orthorhombic MoMn$_2$B$_4$ (molybdenum manganese boride) (Immm)
functional: r2SCAN meta-GGA
lowest antisite pair formation energy: 0.75 eV

monoclinic Sc-Ru-Cu compound Sc$_8$RuCu$_2$ (C2/m)
functional: r2SCAN meta-GGA
lowest antisite pair formation energy: 0.93 eV

hexagonal Mn-Zn compound MnZn$_5$ (P-62m), elements: metals
functional: r2SCAN meta-GGA
lowest antisite pair formation energy: -0.04 eV

monoclinic Bi$_3$InS$_6$ (bismuth indium sulfide) (P2$_1$/m), elements: metals
functional: r²SCAN+rVV10
lowest antisite pair formation energy: -0.03 eV

hexagonal ZrMoN$_2$ (zirconium molybdenum nitride) (P6$_3$/mmc), elements: metals
functional: r2SCAN meta-GGA
lowest antisite pair formation energy: -1.56 eV

rhombohedral NaLuTe$_2$ (sodium lutetium telluride) (R-3m)
functional: r²SCAN+rVV10
lowest antisite pair formation energy: 1.30 eV

tetragonal MgBeSe$_2$ (magnesium beryllium selenide) (I-42d)
functional: r²SCAN+rVV10
lowest antisite pair formation energy: 0.41 eV

cubic Ir-Sn compound IrSn$_2$ (Fm-3m)
functional: r2SCAN meta-GGA
lowest antisite pair formation energy: 2.79 eV

monoclinic AgIn$_2$SbTe$_2$ (Cm), elements: metals
functional: r²SCAN+rVV10
lowest antisite pair formation energy: 0.06 eV

orthorhombic Ag$_2$CdSiSe$_4$ (Pmn2$_1$)
functional: HSE06 hybrid DFT
lowest antisite pair formation energy: 0.19 eV

monoclinic ordered GaTe$_{0.25}$Se$_{0.75}$ (Cm), elements: metals
functional: r2SCAN meta-GGA
remark: another defect is cheaper
lowest antisite pair formation energy: 3.68 eV

monoclinic TlAuTe$_3$ (thallium gold telluride) (C2/c)
functional: r²SCAN+rVV10
remark: another defect is cheaper
lowest antisite pair formation energy: 0.97 eV

orthorhombic PdSn
functional: r2SCAN meta-GGA
lowest antisite pair formation energy: 2.20 eV

G-phase Mn$_6$Ni$_{16}$Si$_7$
functional: r2SCAN meta-GGA
lowest antisite pair formation energy: 1.31 eV

spinel manganese chromite
functional: r²SCAN+U
lowest antisite pair formation energy: 2.43 eV

spinel ZnSc$_2$Se$_4$
functional: r2SCAN meta-GGA
lowest antisite pair formation energy: 1.59 eV

cubic La$_3$BiO (lanthanum bismuth oxide) (Pm-3m)
functional: r²SCAN+rVV10
lowest antisite pair formation energy: 2.14 eV

trigonal Fe-Co-Al compound Fe$_2$Co$_3$Al (P-3m1), elements: metals
functional: r2SCAN meta-GGA
lowest antisite pair formation energy: 0.16 eV

Mn2Ru3Al4 (P-3m1)
functional: r2SCAN meta-GGA
lowest antisite pair formation energy: -0.51 eV

ZrAl2 (Cmmm), elements: metals
functional: r2SCAN meta-GGA
lowest antisite pair formation energy: 2.51 eV

cubic ordered GaAs$_{0.875}$P$_{0.125}$ (F-43m)
functional: HSE06 hybrid DFT
lowest antisite pair formation energy: 2.67 eV

tetragonal Ba$_6$Bi$_3$O$_2$ (barium bismuth oxide) (I4/mmm)
functional: r²SCAN+rVV10
lowest antisite pair formation energy: 1.56 eV

tetragonal Sc-Mg-Co compound Sc$_3$MgCo$_2$ (P4/mmm)
functional: r2SCAN meta-GGA
lowest antisite pair formation energy: 1.21 eV

Sc$_6$Ni$_{16}$Si$_7$ G-phase
functional: r2SCAN meta-GGA
lowest antisite pair formation energy: 1.30 eV

monoclinic AgGe$_3$Te$_4$ (Pm)
functional: r2SCAN meta-GGA
lowest antisite pair formation energy: 0.15 eV

monoclinic Sr$_3$Al$_2$As$_4$ (strontium aluminum arsenide) (C2/c)
functional: r2SCAN meta-GGA
lowest antisite pair formation energy: 3.44 eV

rhombohedral Mn$_3$WO$_6$ (manganese tungsten oxide) (R-3)
functional: r²SCAN+U
lowest antisite pair formation energy: 1.98 eV

orthorhombic NaFe$_3$O$_5$ (sodium iron oxide) (Cmcm), elements: metals
functional: r²SCAN+U
lowest antisite pair formation energy: 1.45 eV

orthorhombic La-Mg-Al compound LaMg$_4$Al$_2$ (Cmmm)
functional: r2SCAN meta-GGA
lowest antisite pair formation energy: 0.60 eV

tetragonal LaCo$_8$Si$_5$ (lanthanum cobalt silicide) (I4/mcm)
functional: r2SCAN meta-GGA
lowest antisite pair formation energy: -0.10 eV

tetragonal Mn$_3$Co$_4$Ge (manganese cobalt germanide) (P4/mmm), elements: metals
functional: r2SCAN meta-GGA
lowest antisite pair formation energy: -0.06 eV

cadmium thiogallate (CdGa$_2$S$_4$), elements: metals
functional: r2SCAN meta-GGA
lowest antisite pair formation energy: 0.75 eV